Calculated properties

vacancy-ordered double perovskite cesium hexabromotellurate(IV), point defect Se_Br, 1 out of 24 / r2SCAN / substitution energy 2.27 eV
MgZrRhIn (F-43m), Ta substituting for Zr, 1 in 16 / PBEsol (remark: doubtful) / substitution energy 1.45 eV
In4N3P (#6), point defect C_N (site 2 of 3), 1 out of 12 / MACE-MPA-0+D3(BJ) (machine-learned potential) / substitution energy 1.73 eV
ordered YP0.8Sb0.2 (#166), point defect Si_P (site 1 of 2), 1 out of 12 / MACE-MPA-0 (machine-learned potential) / substitution energy 2.31 eV
La2MnIr3 (R-3m), Ag substituting for Ir, 1 in 12 / r2SCAN / substitution energy 1.26 eV
In4Ga2As5Sb (P2), Al substituting for In, 1 in 8 / r2SCAN / substitution energy -0.37 eV
Ti3C2Si (#194), point defect B_C, 1 out of 16 / PBEsol / substitution energy 1.23 eV
Ag3CuF8 (R-3m), Au substituting for Cu, 1 in 4 / SCAN+rVV10 (remark: doubtful: it includes the strain energy of another functional's geometry) / substitution energy 5.34 eV